Calculated properties

r²SCAN+D3(BJ) predicts that Hf4SnS9Se in #156 has a me* of 0.57 mₑ. DFT (PBEsol) predicts that delafossite YCuO2 in #166 has a me* of 0.64 mₑ. HSE06 hybrid DFT predicts that K2GeBr6 in #87 has a me* of 0.50 mₑ. DFT-LDA gives ordered K2CuAs0.5Sb0.5 in #38 (-1% [100] uniaxial strain) a me* of 0.25 mₑ. DFT (PBEsol) gives CaC2 in #139 (-1.2% equibiaxial strain in (110)) (remark: doubtful) a me* of 0.42 mₑ. DFT (PBEsol) predicts that K2ScInO4 in #187 (+2% equibiaxial strain in (0001)) has a me* of 0.48 mₑ. DFT (PBEsol) gives Sr4SO3 in #215 a me* of 0.40 mₑ. r2SCAN meta-GGA gives Ba4CaTe5 in R-3m a me* of 0.38 mₑ.